Task: estimate the r2SCAN+rVV10 result for the reaction NH3 → NH2* + H* on Mo (110), bare (surface cell area 1.12 nm²) (remark: not checked against measurements).
Answer: ΔE, separated reactants → adsorbed products, annealed surface -2.16 eV

Q: What does r2SCAN-D4/SMD//B3LYP-D4 give for Si nitride Si-N bond cleavage by H₂PO₄⁻ (Si(NHSiH₃)₂F-NHSiH₃ cluster, aqueous phase) (3 extra explicit H2O, [etchant] = 1 M, associative pathway) (remark: this method missed its lab check; the change with temperature is unreliable; ωB97M-V's Si-N barriers are far below those from measured etch rates)?
A: The log10 of the per-bond transition state theory rate in s⁻¹ at 80 °C in 1 M etchant is 6.0 and the log10 of the per-bond transition state theory rate in s⁻¹ at 160 °C in 1 M etchant is 5.3.

Task: estimate the ωB97M-V//r2SCAN+rVV10 result for the reaction Al(Me2amd)* + 2 F* → Al vacancy + AlF2(Me2amd)(g) (Me2amd = N,N'-dimethylacetamidinate) at a top Al atom (originally bonded to 5 F) on α-AlF3(11-20) (1.39 nm² cell) (remark: not checked against measurements).
Answer: energy cost of releasing the etch product from the surface into the gas phase 4.62 eV

Q: What does HSE06 give for substitutional rhodium on the indium site in c-indium oxide (indium site of S₆ point symmetry, uncharged defect)?
A: The d_Rh–O (6 nearest O) is 2.07 Å and the k_stretch(Rh–O) for the 6 nearest O atoms is 5.8 eV/Å².

Q: What does r2SCAN-D4//ωB97X-D3(BJ) give for gaseous Zr(SiMe3)Cl3 (name: trichloro(trimethylsilyl)zirconium) (remark: not checked against measurements)?
A: The vertical IP is 8.19 eV, the IE_ad is 7.62 eV, the electron affinity (vertical) is 0.99 eV, the EA_adiab is 1.50 eV and the VDE (anion) is 1.88 eV.

Task: estimate the optB88-vdW//r2SCAN+rVV10 result for the reaction N-H* + RuO4 → N-RuO3(OH)* on NH₂/NH₃-terminated AlN(0001), with NH₂ on 3/4 and NH₃ on 1/4 of the topmost Al atoms (surface cell area 1.00 nm²) (remark: not checked against measurements; the polar slab has an unscreened field).
Answer: adsorbed-product state energy with respect to the isolated reactants 0.94 eV

Q: What does CCSD(T)//ωB97X-D3(BJ) give for the gas-phase ion-pair formation e⁻ + SiHBr → SiH⁺ + Br⁻ + e⁻ (remark: not checked against measurements)?
A: The thermochemical threshold at 0 K is 8.35 eV.

Task: estimate the PBEsol + harmonic transition-state theory on rescaled r2SCAN geometries and vibrations result for H migration by the interstitial mechanism in HfN (Fm-3m) (no tunneling, under 1 bar of H2, as if the solution stayed dilute and no compound formed) (remark: not checked against measurements).
Answer: log10 P (permeability in atoms/m/s, T = 100 °C) -20.6, log10 P (permeability in atoms/m/s, T = 400 °C) -2.8 and log10 P (permeability in atoms/m/s, T = 800 °C) 5.5

Q: What does rev-vdW-DF2//r2SCAN+rVV10 give for methoxo(methyl)bis(methylcyclopentadienyl)hafnium adsorbed on a full inhibitor layer of aniline (bound by aniline → C6H6N* + ½ H2; 1.9 per nm²) on Ru (0001), bare (surface cell area 1.57 nm²) (remark: not checked against measurements)?
A: The non-dissociative adsorption energy (negative if bound) is -0.90 eV.

Q: What does harmonic transition-state theory on rev-vdW-DF2 give for dissociation of adsorbed SiClCH₃ into SiCH₃* and Cl* on Si-terminated NbSi₂(101̄2) (remark: this method missed its lab check on barriers; only an estimate, as no saddle converged)?
A: The log10 of the forward rate coefficient in s⁻¹ at 200 °C is 10.7, the log10 of the forward rate coefficient in s⁻¹ at 300 °C is 11.0, the log10 of the forward rate coefficient in s⁻¹ at 400 °C is 11.3 and the 300 °C reverse rate constant per site at unit coverages, log10(k/s⁻¹) is 3.4.

Q: What does HSE06+D3(BJ)//r2SCAN+rVV10 give for Ni_2/m-HfO₂(1̄11) (clean surface) (most stable configuration found, no reaction with the surface) (remark: the same calculation in r2SCAN+rVV10 missed its lab check; the program warned about an electronic state)?
A: The E_bind per atom, free-atom reference (positive = stable) is 2.42 eV.

Q: What does harmonic transition-state theory on r2SCAN+rVV10//rev-vdW-DF2 give for SiF₂N(CH₃)₂_ads → SiFN(CH₃)₂_ads + F_ads on silicon-terminated tetragonal WSi₂(112) (remark: the same calculation in rev-vdW-DF2 missed its lab check on barriers; a lower minimum than the products' lies just after the saddle)?
A: The 300 °C reverse rate constant per site at unit coverages, log10(k/s⁻¹) is 9.1.

Q: What does r2SCAN ΔSCF give for a Zn atom (with a share of the trapped electrons; neighbours O at 1.99, 2.00 and 2.18 Å; nearest metal Ga at 2.51 Å; 1.81 Å from the defect) at an O vacancy (charge 0; the missing O was bonded to 1 In, 1 Ga and 2 Zn; nearest metals Ga at 1.7 Å, Zn at 1.8 Å, Zn at 2.3 Å, In at 2.4 Å and Zn at 3.2 Å) in a-InGaZnO₄ (remark: not checked against measurements; a learned potential made the glass)?
A: The Zn 2p BE shift vs. mean Zn BE of the defect-free film is -0.21 eV.

Task: estimate the optB88-vdW//rev-vdW-DF2 result for surface-bound SiF₂I on PtSi (011) in the b < a < c axis setting, Si-terminated (remark: the same calculation in rev-vdW-DF2 missed its lab check).
Answer: formation energy referenced to gas-phase HF, SiH₄, HI and H₂ -4.33 eV

Q: What does r2SCAN+rVV10 give for N2 adsorbed on Si(110), with one H on each top Si atom (coverage 0.80 per nm², intact)?
A: The energy cost of deforming the surface to its adsorbed geometry is 0.00 eV, the ΔE_def of the adsorbate is 0.00 eV, the interaction energy of the deformed adsorbate and surface is -0.08 eV, the nonlocal dispersion contribution to the adsorption energy is -0.06 eV, the ΔZPE_ads is 0.01 eV and the top harmonic vibrational wavenumber of the adsorbate is 2425 1/cm.

Q: What does PBE0-D3(BJ)/SMD//B3LYP-D4 give for the aqueous cleavage of the Si-Si bond of SiH2(OH)-SiH2CH3 (a cluster model of carbon-doped silicon) by OH⁻ (3 additional explicit waters, etchant concentration 1 mol/L, associative mechanism, alternative to the lowest-energy path located) (remark: this method missed its lab check)?
A: The activation free energy at 25 °C (largest rise from the reactants or any earlier minimum) is 67.8 kJ mol⁻¹.

Q: What does r²SCAN give for an In atom (with a share of the trapped electrons; neighbours O at 2.19, 2.21, 2.35 and 2.39 Å; nearest metal Ga at 2.83 Å; 3.14 Å from the defect) at interstitial H (charge -1; as a hydroxyl; nearest metals Ga at 2.5 Å, Ga at 2.6 Å, Ga at 2.6 Å, In at 2.9 Å and In at 2.9 Å) in amorphous In-Ga-Zn oxide (In:Ga:Zn = 2:3:1) (remark: a learned potential made the glass; it may ionize in a larger cell; metals trap two of the electrons, and in HSE06 such forms are almost never as stable as charge +1)?
A: The change in s-orbital occupation in the atomic sphere relative to the same atom in the defect-free structure is 0.14.

Task: estimate the transition-state theory on rev-vdW-DF2//r2SCAN+rVV10 result for trimethoxy(propyl)silane adsorbed on Pt (111), bare (A = 1.07 nm², P = 10 Pa) (remark: this method missed its lab check on desorption; its electronic state is in doubt).
Answer: base-10 logarithm of the equilibrium fractional coverage of the intact adsorbate at 250 °C, without reactions -5.7

Task: estimate the rev-vdW-DF2 result for Ti(CH3CH(CH3)O)3 adsorbed on Si-terminated C54-TiSi2(111).
Answer: net QTAIM charge on the adsorbate -0.05 e, work function change upon adsorption at one adsorbate per 1.82 nm² -0.83 eV and top harmonic vibrational frequency of the adsorbed species 3024 1/cm

Task: estimate the r2SCAN+rVV10 result for InCl₃ on an otherwise clean Rh(111) surface (not dissociated, surface concentration 1.01E14 cm-2) (remark: this method missed its lab check; counts from the monomer, though the vapour can be largely dimers; at best metastable, as a reacted form is lower in r2SCAN+rVV10).
Answer: adsorption energy E_ads (negative = exothermic) -3.03 eV

Q: What does optB88-vdW//rev-vdW-DF2 give for C6* (chain) → CCCC* + C2* on Al-terminated Al₃Ta(110) (chain-C6: a chain of bare carbon atoms) (remark: not checked against measurements)?
A: The reaction energy relative to isolated adsorbed species, without coadsorbate interactions is 0.28 eV.

Task: estimate the r2SCAN+rVV10 result for Ag_6/ZnO(101̄0) (wurtzite, bare surface) (lowest in energy among the heaped or upright isomers).
Answer: minimum Ag-Ag interatomic distance in the cluster 2.65 Å, minimum distance to surface O atoms 2.41 Å, Σq_Bader over the cluster atoms 0.44 e, net Hirshfeld spin moment of the cluster 0.0 μB and cluster–substrate binding energy excluding the relaxation of the detached cluster (positive = bound) 4.65 eV

Task: estimate the HSE06-D3(BJ)//r2SCAN+rVV10 result for bis(ethylcyclopentadienyl)ruthenium adsorbed on a full inhibitor layer of 1,2,4-triazole (bound by triazole + OH* → C2H2N3* + H2O; 3.4 per nm²), less one molecule per cell, on amorphous SiO₂ surface bearing 4.1 OH groups per nm² (surface cell area 1.45 nm²) (remark: not checked against measurements; one patch of a glass that a learned potential made; the slab has a lower form).
Answer: non-dissociative adsorption energy (negative if bound) -0.99 eV

Task: estimate the r2SCAN+rVV10//rev-vdW-DF2 result for Rh(C₂H₄)₂ on Si-terminated MnP-type RhSi(011), axes b < a < c (remark: the same calculation in rev-vdW-DF2 missed its lab check).
Answer: formation energy, ΔE_form, using solid Rh, CH₄ gas and H₂ gas as references 2.96 eV

Task: estimate the ωB97X-D3(BJ) result for gaseous GeCl3(dmp) (name: trichloro(3-dimethylaminopropyl)germane).
Answer: zero-point energy 4.764 eV

Q: What does r2SCAN + T-matrix and Boltzmann transport give for Mg on B's site in BN (F-43m) (charge +1, 2 unpaired electrons, no free-carrier scattering, 1e20 defects/cm³) (remark: this method missed its lab check on dopants that give free carriers; the defect's scattering is probably a little low; leaves out scattering by the defect's spin or reorientation; rough, as its spin state depends on the k-points; sensitive to a small gap between the defect's levels)?
A: The κ_lat at 300 K with the defect modeled as a pure force-constant perturbation is 377 W/m·K.

Q: What does RPBE//rev-vdW-DF2 give for Me-amd adsorbed on Ni(111) (Me-amd: N,N'-dimethylacetamidinate) (remark: the same calculation in rev-vdW-DF2 missed its lab check)?
A: The ΔE_form with CH₄, NH₃ and H₂ gases as the energy reference is 5.42 eV.

Q: What does RPBE ΔSCF on r2SCAN+rVV10 geometries give for a C atom (in C4O4W; bonded to O and W; one of 4 alike) of the adsorbed product of the step W(CO)5* → W(CO)4* + CO* (earlier: W(CO)6 dissociates at its bond to CO) on bare Ir(111) (coverage 0.98 per nm²) (remark: its lab check passed, but had no case like this; the product may have lower forms)?
A: The binding energy Eb of the carbon 1s level with respect to the Fermi energy after calibration to one experimental line is 285.24 eV.

Task: estimate the RPBE + Boltzmann transport with electron-phonon scattering result for cubic Au₂HfAl (Fm3̄m, No. 225) (remark: the same calculation in r2SCAN missed its lab check; the lattice has imaginary phonons at 295 K in one or more functionals).
Answer: ρph(295 K) 31.1 μΩ-cm and carrier mean free path of the electrons at 295 K, as the ρλ product over the electron-phonon resistivity 4.44 nm

Q: What does BEEF-vdW on rescaled rev-vdW-DF2 geometries give for one N atom replacing one Si atom 5.6 Å under the Si-terminated (021) face of ZrSi₂ (axes c < a < b) (remark: the same calculation in rev-vdW-DF2 missed its lab check on pure metals)?
A: The substitutional impurity formation energy (μ_N set by gaseous NH₃ minus 3/2 H₂, μ_Si by bulk solid Si) is 2.43 eV.

Q: What does HSE06 give for near-interface V_O in a HfO₂/SiO₂/Si(001) heterostructure (2.6 Å inside the a-SiO₂ layer, measured from interface 4 at the lower Si (001) face, site with 2 Si neighbours) (remark: one site in one model; one charge is only metastable; includes a wider rearrangement of the stack; not converged with the cell's size; this method missed its lab check)?
A: The (+2/0) charge transition level above the Si VBM is -0.81 eV, the (+2/0) charge transition level below the CBM of Si is 1.93 eV, the ε(+2/0) − E_VBM, a-HfO₂ is 2.41 eV, the trap depth below the conduction band of amorphous HfO₂, +2/0 transition is 3.14 eV, the ε(+2/0) − E_VBM, a-SiO₂ is 3.01 eV and the trap depth below the conduction band of amorphous SiO₂, +2/0 transition is 4.47 eV.

Task: estimate the B2GP-PLYP-D3(BJ)//ωB97X-D3(BJ) result for gaseous MnH(CO)3 (name: tricarbonylhydridomanganese) (remark: not checked against measurements; spin-contaminated).
Answer: VDE (anion) 1.70 eV